At the HSE level, S_Si substitutional impurity at the NiSi(100)∥Si(111) interface (at a coverage of 1.3 × 10¹⁴ atoms cm⁻²) (remark: the contact is strongly strained; the reference site may not be converged; an idealized interface; the same calculation in r2SCAN failed its lab check) shows an energy change on moving the impurity from bulk silicon to the interface of -1.80 eV, a segregation energy from bulk NiSi of -1.09 eV and a dopant energy difference (NiSi interior minus Si interior) of -0.71 eV.

At the r2SCAN+rVV10 with HSE06 band edges level, a fcc Ag(111)/TiO2(101) [I4_1/amd] stack (remark: this method failed a lab check: a barrier's change between two metals on one substrate) shows an n-SBH of 0.15 eV and a p-SBH of 3.44 eV. In the lab, Ag on TiO2 shows a Schottky barrier for electrons of 0.9 eV (approximate, junction annealed in air at 250 C, I-V).

According to HSE06 with spin–orbit coupling, the GaAsSb (Sb content 50%)/InAlAs (In content 43.75%) heterojunction (substrate: InP(110)) has a barrier height for electrons going from GaAs0.5Sb0.5 to In0.4375Al0.5625As of 0.085 eV, a barrier height for holes going from GaAs0.5Sb0.5 to In0.4375Al0.5625As of 0.686 eV, a calculated band gap of GaAs0.5Sb0.5 of 0.726 eV and a calculated band gap of In0.4375Al0.5625As of 1.497 eV.

At the r2SCAN+rVV10 with HSE06 band edges level, monolayer arsenene on NbSe2 (remark: this method failed a lab check: a barrier's change between two contacts, against spectra) shows an n-SBH of 1.648 eV and a p-SBH of 0.457 eV.

At the HSE06 with r2SCAN's spin-orbit shift level, the 2D heterostructure WSi2N4/PtS2 shows a calculated band gap of PtS2 of 2.621 eV and a calculated band gap of WSi2N4 of 2.730 eV.

At the r2SCAN+rVV10 with HSE06 band edges level, the 2D heterostructure SnSb2Te4/PtSTe (remark: this method failed a lab check: barrier for holes) shows a barrier height for holes going from PtSTe to SnSb2Te4 of -0.034 eV.

According to r²SCAN, boron replacing germanium or silicon at the interface of NiSi0.5Ge0.5(010) on Si0.5Ge0.5(001) (at a coverage of 0.81 × 10¹⁴ atoms cm⁻²) (remark: the Fermi level reaches a band edge; an idealized interface; this method failed its lab check) has a change in the conduction-band Schottky barrier with dopant segregation (doped − undoped) of 0.03 eV.

According to r2SCAN+rVV10, Pm-3m HfIr3(111) on P6422 TaSi2(0001) has a separation work of 5.41 J/m2, a minimum distance across the interface d_min of 2.43 Å and a ΔΦ (HfIr3 relative to TaSi2) of 0.70 eV.

At the r²SCAN level, CaSi on Si(110), with segregated Ga shows an interface energy E_int of 0.58 J/m2.

According to r2SCAN with HSE06 band edges, GaN(0001) contacted by NiP3 (remark: this method failed its lab check) has an n-SBH of 0.34 eV and a p-SBH of 2.81 eV.

At the r2SCAN+rVV10 level, P63/mmc BN(0001) on P4mm PbTiO3(100) shows a separation work of 0.47 J/m2, a minimum distance across the interface d_min of 2.79 Å and an interface dipole potential step ΔV of -0.42 eV.

According to r²SCAN, Ge(110) contacted by RhGe has an interface energy E_int of 0.96 J/m2.

According to r2SCAN+rVV10, Pd(111) on ScPO4(100) (zircon structure) (remark: this method failed a lab check: a work of adhesion's change between two substrates) has an ideal work of separation (W_sep) of 0.78 J/m2, an adhesion energy Wad (capped at twice the metal's surface energy) of 0.78 J/m2 and a Young–Dupré contact angle of 126 deg.

At the r2SCAN+rVV10 with HSE06 band edges level, a bcc Nb(100)/tetragonal Zr3GeO8(001) stack (remark: this method failed a lab check: a barrier's change between two metals on one substrate) shows an n-SBH of 1.38 eV and a p-SBH of 4.34 eV.

According to r2SCAN+rVV10, the 2D heterostructure WSeS/WSSe has an adhesion energy of 17.81 meV Å⁻², an interfacial distance of 3.514 Å and a potential step due to the interface dipole of 0.05 eV.

At the dielectric-dependent PBE0 level, the a-Al0.5Ca0.5O0.91N0.23/Si3Ge heterojunction (remark: a learned potential made the glass; this method failed its lab check) shows a calculated Eg,ins of 4.317 eV.

At the r2SCAN with hybrid band edges level, the a-Ba0.6Si0.4O1.4/4H-SiC heterojunction (remark: a learned potential made the glass) shows a hole injection barrier of 2.07 eV.

According to r2SCAN+rVV10 with HSE06 band edges, an orthorhombic BaBr2(101)/orthorhombic MgSiN2(100) stack has a barrier height for holes going from BaBr2 to MgSiN2 of -0.48 eV and a barrier height for electrons going from MgSiN2 to BaBr2 of -0.88 eV.

According to r2SCAN+rVV10, the tetragonal Ba4As2O(001)/cubic Gd2O3(110) interface has a separation work of 1.29 J/m2, a minimum distance across the interface d_min of 2.51 Å and an interface dipole potential step ΔV of 0.73 eV.

At the r2SCAN+rVV10 level, the cubic TiC(100)/orthorhombic Pd7Se4(010) interface shows a separation work of 1.90 J/m2, a minimum distance across the interface d_min of 2.00 Å and a ΔΦ (TiC relative to Pd7Se4) of -0.41 eV.

According to r2SCAN+rVV10, Pb(111) deposited on Al2O3(0001) (corundum structure) has a film–substrate separation of 2.53 Å.

At the r2SCAN+rVV10 level, the hexagonal BaNiO3(10-10)/TiO2(101) [P4_2/mnm] interface shows a separation work of 0.63 J/m2, a minimum distance across the interface d_min of 2.35 Å and an interface dipole potential step ΔV of -2.37 eV.

According to r²SCAN, Sr on 3C-SiC(110) has an interface energy E_int of 1.40 J/m2.

At the dielectric-dependent PBE0 level, amorphous Ti0.6Al0.4O1.1N0.47 on Si (remark: a learned potential made the glass; this method failed its lab check) shows a calculated Eg,ins of 3.611 eV.

At the r2SCAN+rVV10 with HSE06 band edges level, a trigonal TiTe2(0001)/orthorhombic PbO(100) stack (remark: this method failed a lab check: a barrier's change between two metals on one substrate) shows an n-SBH of 1.99 eV and a p-SBH of 0.91 eV.

According to r2SCAN+rVV10, Co(0001) deposited on BeO(10−10) (wurtzite type) has a film–substrate separation of 2.26 Å.

According to r2SCAN with HSE06 band edges, Si(100) contacted by ZrPt3 (remark: this method failed its lab check) has an n-SBH of 0.56 eV and a p-SBH of 0.56 eV.

At the r2SCAN with HSE06 band edges level, diamond(111) contacted by NiSb (remark: this method failed its lab check) shows an n-SBH of 4.09 eV and a p-SBH of 1.21 eV.

According to r2SCAN+rVV10, I4/m Ti4O5(101) on Pnma Pt3Ge2(100) has a separation work of 3.71 J/m2, a minimum distance across the interface d_min of 2.59 Å and a ΔΦ (Ti4O5 relative to Pt3Ge2) of -1.75 eV.

At the r2SCAN+rVV10 level, the 1T-PdTe2(0001)/orthorhombic RuAs2(010) interface (remark: this method failed a lab check: work of separation) shows a separation work of 0.80 J/m2.

According to r2SCAN+rVV10 with HSE06 band edges, Pnma GeS(001) on Pm-3m BaSnO3(110) has a barrier height for holes going from GeS to BaSnO3 of 1.95 eV and a barrier height for electrons going from BaSnO3 to GeS of 1.06 eV.

At the r2SCAN+rVV10 level, F-43m GaP(110) on P42/mnm MnF2(100) shows a separation work of 0.58 J/m2, a minimum distance across the interface d_min of 1.92 Å and an interface dipole potential step ΔV of -0.51 eV.